Simulation summary

AgHg$_{2}$InS$_{4}$ [Cm]
functional: hybrid DFT (HSE06)
lowest photon energy hν with α ≥ 10 μm⁻¹: 2.451 eV
589 nm reflectivity: 21.61 %
n(589 nm): 2.675
589 nm extinction coefficient: 0.381
n(193 nm): 2.293
193 nm extinction coefficient: 1.278

Li$_{2}$SrGeSe$_{4}$ [I$\bar{4}$2m], at p = 2 GPa
functional: DFT (PBEsol)
lowest photon energy hν with α ≥ 10 μm⁻¹: 2.744 eV
589 nm reflectivity: 25.49 %
n(589 nm): 3.039
589 nm extinction coefficient: 0.028
n(193 nm): 1.972
193 nm extinction coefficient: 2.065

SrPbHf2O6 [Imm2], +1.5% biaxial strain in the (100) plane, other dimensions held
functional: hybrid DFT (HSE06)
lowest photon energy hν with α ≥ 10 μm⁻¹: 5.190 eV
589 nm reflectivity: 12.75 %
n(589 nm): 2.111
589 nm extinction coefficient: 0.000
n(193 nm): 2.905
193 nm extinction coefficient: 1.010

PICl$_{6}$ [P$\bar{4}$2$_{1}$m], at p = 4 GPa
functional: r²SCAN+D3(BJ)
lowest photon energy hν with α ≥ 10 μm⁻¹: 3.224 eV
589 nm reflectivity: 14.62 %
n(589 nm): 2.238
589 nm extinction coefficient: 0.000
n(193 nm): 1.529
193 nm extinction coefficient: 0.492

Ge$_{4}$SO$_{7}$ [R3]
functional: DFT (r2SCAN)
lowest photon energy hν with α ≥ 10 μm⁻¹: 2.628 eV
589 nm reflectivity: 20.78 %
n(589 nm): 2.639
589 nm extinction coefficient: 0.289
n(193 nm): 2.430
193 nm extinction coefficient: 0.920

Be2Zn2STe3 [Pmm2]
functional: TASK
lowest photon energy hν with α ≥ 10 μm⁻¹: 3.916 eV
589 nm reflectivity: 19.04 %
n(589 nm): 2.548
589 nm extinction coefficient: 0.000
n(193 nm): 2.767
193 nm extinction coefficient: 2.526

krypton [P6$_{3}$/mmc]
functional: DD-r²SCANH
lowest photon energy hν with α ≥ 10 μm⁻¹: 12.38 eV
589 nm reflectivity: 2.317 %
n(589 nm): 1.359
589 nm extinction coefficient: 0.000
n(193 nm): 1.402
193 nm extinction coefficient: 0.000
measured: Kr (solid, Fm-3m): refractive index = 1.346 (at 546.1 nm, solid at the triple point)

CuCNSe [P63mc], on the lattice of CuCNS
functional: DFT (r2SCAN)
lowest photon energy hν with α ≥ 10 μm⁻¹: 3.258 eV
589 nm reflectivity: 19.14 %
n(589 nm): 2.556
589 nm extinction coefficient: 0.000
n(193 nm): 1.490
193 nm extinction coefficient: 0.986

MgPb3S2SeTe [I4mm], +0.8% uniaxial strain along [110]
functional: MS1
lowest photon energy hν with α ≥ 10 μm⁻¹: 1.605 eV
589 nm reflectivity: 46.33 %
n(589 nm): 4.640
589 nm extinction coefficient: 1.665
n(193 nm): 1.256
193 nm extinction coefficient: 1.833

SbP$_{3}$ [R3]
functional: OFR2
lowest photon energy hν with α ≥ 10 μm⁻¹: 1.052 eV
589 nm reflectivity: 55.56 %
n(589 nm): 3.757
589 nm extinction coefficient: 3.345
n(193 nm): 1.207
193 nm extinction coefficient: 2.467

CdGe$_{2}$Br$_{6}$ [C2/m]
functional: hybrid DFT (HSE06)
lowest photon energy hν with α ≥ 10 μm⁻¹: 3.991 eV
589 nm reflectivity: 16.98 %
n(589 nm): 2.402
589 nm extinction coefficient: 0.000
n(193 nm): 2.042
193 nm extinction coefficient: 2.197

CsNaPo [P4/nmm]
functional: DFT (r2SCAN)
lowest photon energy hν with α ≥ 10 μm⁻¹: 3.018 eV
589 nm reflectivity: 18.65 %
n(589 nm): 2.514
589 nm extinction coefficient: 0.116
n(193 nm): 1.151
193 nm extinction coefficient: 1.332

calcium titanium oxide [P4/mbm]
functional: TASK
lowest photon energy hν with α ≥ 10 μm⁻¹: 3.555 eV
589 nm reflectivity: 15.81 %
n(589 nm): 2.320
589 nm extinction coefficient: 0.000
n(193 nm): 1.856
193 nm extinction coefficient: 1.091
measured: CaTiO3 (perovskite, orthorhombic, Pnma): refractive index = 2.38 (at 589 nm)

Mg$_{2}$InSbO$_{6}$ [R3], +2% [0001] uniaxial strain, lateral dimensions fixed
functional: hybrid DFT (HSE06)
lowest photon energy hν with α ≥ 10 μm⁻¹: 5.036 eV
589 nm reflectivity: 8.566 %
n(589 nm): 1.828
589 nm extinction coefficient: 0.000
n(193 nm): 2.063
193 nm extinction coefficient: 0.357

LuAP [R3m]
functional: DFT (r2SCAN)
lowest photon energy hν with α ≥ 10 μm⁻¹: 5.886 eV
589 nm reflectivity: 11.97 %
n(589 nm): 2.058
589 nm extinction coefficient: 0.000
n(193 nm): 2.975
193 nm extinction coefficient: 0.708
measured: LuAlO3 (Pnma): refractive index = 1.94 (298 K, Ce-activated)

YLuCd$_{2}$P$_{2}$O$_{2}$ [P2/m]
functional: DFT (PBEsol)
lowest photon energy hν with α ≥ 10 μm⁻¹: 2.479 eV
589 nm reflectivity: 33.56 %
n(589 nm): 3.749
589 nm extinction coefficient: 0.134
n(193 nm): 1.234
193 nm extinction coefficient: 1.985

CdZn$_{3}$O$_{4}$ [R$\bar{3}$m], (0001) in-plane biaxial strain of +1%
functional: hybrid DFT (HSE06)
lowest photon energy hν with α ≥ 10 μm⁻¹: 3.618 eV
589 nm reflectivity: 13.86 %
n(589 nm): 2.186
589 nm extinction coefficient: 0.001
n(193 nm): 2.217
193 nm extinction coefficient: 0.679

CuHg$_{2}$AlTe$_{4}$ [Pmn2$_{1}$], -2% strain applied along the [100] axis
functional: evGW@r²SCAN
lowest photon energy hν with α ≥ 10 μm⁻¹: 1.973 eV
589 nm reflectivity: 37.22 %
n(589 nm): 3.964
589 nm extinction coefficient: 0.784
n(193 nm): 1.565
193 nm extinction coefficient: 2.093

RbNaPo [P4/nmm]
functional: mBEEF
lowest photon energy hν with α ≥ 10 μm⁻¹: 3.088 eV
589 nm reflectivity: 18.02 %
n(589 nm): 2.466
589 nm extinction coefficient: 0.140
n(193 nm): 1.106
193 nm extinction coefficient: 1.565

SrCa$_{4}$MgS$_{6}$ [C2/m]
functional: DFT (r2SCAN)
lowest photon energy hν with α ≥ 10 μm⁻¹: 3.880 eV
589 nm reflectivity: 15.75 %
n(589 nm): 2.316
589 nm extinction coefficient: 0.000
n(193 nm): 2.624
193 nm extinction coefficient: 1.396

Mg$_{2}$BiSbO$_{6}$ [R$\bar{3}$]
functional: DFT (PBEsol)
lowest photon energy hν with α ≥ 10 μm⁻¹: 2.989 eV
589 nm reflectivity: 16.97 %
n(589 nm): 2.401
589 nm extinction coefficient: 0.000
n(193 nm): 1.828
193 nm extinction coefficient: 1.254

ZnSb$_{2}$SeSCl$_{2}$ [Cm], lattice parameters set to HgSb$_{2}$SeSCl$_{2}$ values
functional: DFT (PBEsol)
lowest photon energy hν with α ≥ 10 μm⁻¹: 1.039 eV
589 nm reflectivity: 31.89 %
n(589 nm): 3.231
589 nm extinction coefficient: 1.036
n(193 nm): 1.170
193 nm extinction coefficient: 1.748

stibnite antimony(III) sulfide [Pnma]
functional: MGGAC
lowest photon energy hν with α ≥ 10 μm⁻¹: 2.092 eV
589 nm reflectivity: 40.19 %
n(589 nm): 4.403
589 nm extinction coefficient: 0.503
n(193 nm): 1.225
193 nm extinction coefficient: 2.033
measured: refractive index = 4.49 (stibnite, single crystal, at 589 nm, smaller of two measured principal indices)

AuP$_{3}$O$_{8}$ [C2/m]
functional: DD-r²SCANH
lowest photon energy hν with α ≥ 10 μm⁻¹: 8.877 eV
589 nm reflectivity: 5.136 %
n(589 nm): 1.586
589 nm extinction coefficient: 0.000
n(193 nm): 1.706
193 nm extinction coefficient: 0.000